Simulation summary

r²SCAN run on KFe2AsS2 (Cmcm) finished: net moment = 0.0 μB per atom
r²SCAN run on rhombohedral RbTaF6 (rubidium hexafluorotantalate(V)) (R-3) finished: net moment = 0.0 μB per atom
r²SCAN+rVV10 run on Rb5AuBi2 (R-3m) finished: net moment = 0.0 μB per atom
GW (G0W0 from r²SCAN) run on (H3O)2NaAl3F12 (R-3m) finished: calculated band gap = 12.8 eV
r²SCAN run on Ra2FeO4 (I4/mmm) finished: energy of formation = -2.3 eV per atom
r²SCAN+rVV10 run on CsKSr2Cl6 (Pmmn) finished: volume = 32 Å³ per atom
r²SCAN+rVV10 run on tetragonal NaMgSb (P4/nmm) finished: energy of formation = -0.6 eV per atom
r²SCAN run on hexagonal Li2Re2CN2 (P63/mmc) finished: volume = 11 Å³ per atom